{"compound": "methylated amorphous SiO2 (a model of SiOCH), with 2.8 Si-CH3 and 1.4 OH per nm²", "system": "bis(ethylcyclopentadienyl)ruthenium adsorbed on a full inhibitor layer of octylphosphonic acid (bound by OctPO3H2 + OH* → PC8H18O3* + H2O; 0.7 per nm²), 1.45 nm² cell, gas at 10 Pa", "method": "transition-state theory on r2SCAN+rVV10", "remark": "not checked against measurements; one patch of a glass that a learned potential made; the slab may have a lower form; with estimated vibrations", "log10 of the equilibrium fractional coverage of the molecular (non-dissociated) precursor state at 250 °C, ignoring its reactions": -6.6}
{"compound": "a-Si3N4 with an areal density of 4.3 per nm² for NH2 and 4.3 per nm² for NH", "system": "tricarbonyl(trimethylenemethane)ruthenium adsorbed on a full inhibitor layer of benzenethiol (bound by PhSH + NH2* → C6H5S* + NH3; 3.4 per nm²), 10 Pa gas pressure, 1.16 nm² cell", "method": "transition-state theory on r2SCAN+rVV10", "remark": "not checked against measurements; one patch of a glass that a learned potential made; the slab has a lower form; with estimated vibrations", "log10 of the equilibrium fractional coverage of the molecular (non-dissociated) precursor state at 250 °C, ignoring its reactions": -9.7}
{"compound": "bare W(110)", "system": "methanethiol adsorbed, 1.13 nm² cell, gas at 10 Pa", "method": "transition-state theory on r2SCAN+rVV10", "log10 of the equilibrium fractional coverage of the molecular (non-dissociated) precursor state at 250 °C, ignoring its reactions": 0.0}
{"compound": "clean (0001) surface of ruthenium", "system": "HfCl4 adsorbed on a full inhibitor layer of pentanenitrile (bound by BuCN → C5H8N* + ½ H2; 2.5 per nm²), less one molecule per cell,, 10 Pa gas pressure, 1.57 nm² cell", "method": "transition-state theory on rev-vdW-DF2//r2SCAN+rVV10", "remark": "not checked against measurements; with estimated vibrations", "log10 of the equilibrium fractional coverage of the molecular (non-dissociated) precursor state at 250 °C, ignoring its reactions": 0.0}
{"compound": "clean (111) surface of copper", "system": "bis(cyclopentadienyl)cobalt adsorbed on a full inhibitor layer of acetylacetone (enol) (bound by Hacac → C5H7O2* + ½ H2; 2.7 per nm²), less one molecule per cell,, 10 Pa gas pressure, 1.48 nm² cell", "method": "transition-state theory on optB88-vdW//r2SCAN+rVV10", "remark": "not checked against measurements; with estimated vibrations", "log10 of the equilibrium fractional coverage of the molecular (non-dissociated) precursor state at 250 °C, ignoring its reactions": -1.4}
{"compound": "amorphous HfO2 with 6.7 OH per nm², carrying the product of O-H* + RuO4 → O-RuO3(OH)*", "system": "H2 adsorbed, 10 Pa gas pressure, 1.19 nm² cell", "method": "transition-state theory on HSE06-D3(BJ)//r2SCAN+rVV10", "remark": "not checked against measurements; one patch of a glass that a learned potential made", "log10 of the equilibrium fractional coverage of the molecular (non-dissociated) precursor state at 250 °C, ignoring its reactions": -6.9}
{"compound": "a-Al2O3 with a surface OH coverage of 7.2 per nm²", "system": "bis(ethylcyclopentadienyl)ruthenium adsorbed on a full inhibitor layer of acetylacetone (enol) (bound by Hacac + OH* → C5H7O2* + H2O; 3.6 per nm²), 10 Pa gas pressure, 1.11 nm² cell", "method": "transition-state theory on optB88-vdW//r2SCAN+rVV10", "remark": "not checked against measurements; crowded by its periodic images; one patch of a glass that a learned potential made; the slab has a lower form; with estimated vibrations", "log10 of the equilibrium fractional coverage of the molecular (non-dissociated) precursor state at 250 °C, ignoring its reactions": -6.0}
{"compound": "clean (100)-oriented TiN surface", "system": "tricarbonyl(trimethylenemethane)ruthenium adsorbed on a full inhibitor layer of 1,2,4-triazole (bound by triazole → C2H2N3* + ½ H2; 5.6 per nm²), less one molecule per cell,, 10 Pa gas pressure, 1.78 nm² cell", "method": "transition-state theory on optB88-vdW//r2SCAN+rVV10", "remark": "not checked against measurements; with estimated vibrations", "log10 of the equilibrium fractional coverage of the molecular (non-dissociated) precursor state at 250 °C, ignoring its reactions": -4.7}